{"compound": "MgAg2SiS4", "space_group": "Aem2", "method": "GGA-PBEsol", "formation energy [eV/atom]": -0.7}
{"compound": "platinum iridium silicide Pt3Ir5Si8", "space_group": "Cm", "method": "GGA-PBE", "formation energy [eV/atom]": -0.7}
{"compound": "gallium aluminum arsenide GaAlAs2", "space_group": "P3m1", "system": "P3m1-ordered, unlike-pair fraction 33%", "method": "GGA-PBEsol", "formation energy [eV/atom]": -0.4}
{"compound": "CdSn2ZnO4", "space_group": "P4mm", "method": "LDA", "remark": "doubtful: it includes the strain energy of another functional's geometry", "formation energy [eV/atom]": -1.3}